compound  space group  method  valence-band separation Ev1 − Ev2 [eV]
C16H14N2S3  #2  r2SCAN+rVV10  0.04
Al4BaO12Sb2  #87  r2SCAN meta-GGA  0.26
Pb2ZrTiO6  R3m  r2SCAN meta-GGA  0.37
Br6KPbPm  #163  r2SCAN+rVV10  0.00
CaPbSe4Sr2  #10  r2SCAN+rVV10  0.53
C10H16N2O3S4  #15  r2SCAN+rVV10  0.00
GeK2S2Se  #12  r2SCAN+rVV10  0.20
CaHfO7Ti2  #2  r2SCAN meta-GGA  0.00
BrI2Li2Tl  #115  r2SCAN+rVV10  0.22
LaNbNi2Sn2  #31  r2SCAN meta-GGA  0.06
apatite-type strontium chlorovanadate  -  r2SCAN meta-GGA  0.00
I4In2LiNa  #10  r2SCAN+rVV10  0.81
Ba2AsBr  R-3m  r2SCAN+rVV10  0.00
yttrium orthoscandate  #73  r2SCAN meta-GGA  0.00
BiSeBr  Pnma  r2SCAN+rVV10  0.00
Cl2GeSe  #52  r2SCAN+rVV10  0.00
silicon monophosphide  #166  r2SCAN+rVV10  1.60
Br6Cl2MgNa6  #225  r2SCAN+rVV10  0.00
AgIn2NaS4  #82  r2SCAN+rVV10  0.18
K2TlI3  Immm  r2SCAN+rVV10  0.76
HgIn2Se2Te2  #1  r2SCAN+rVV10  0.05
Bi2Li4Sr  #166  r2SCAN meta-GGA  0.00
Ag2BaCl6Pb  #146  r2SCAN+rVV10  0.00
BrO3TiY  #12  r2SCAN meta-GGA  0.00
PrSe6Tl3Y2  #12  r2SCAN+rVV10  1.03
S6Sn2Te  #162  r2SCAN+rVV10  1.11
BrCl3Fr4  #65  r2SCAN+rVV10  0.00
Os2Ge3  Pbcn  r2SCAN meta-GGA  0.03
C8H10Cl2N6Zn  C2/c  r2SCAN+rVV10  0.09
C16H24B2P2  #2  r2SCAN+rVV10  0.16
Rb2NaHoF6  Fm-3m  r2SCAN meta-GGA  0.00
C8H12FN7O3  #2  r2SCAN+rVV10  0.00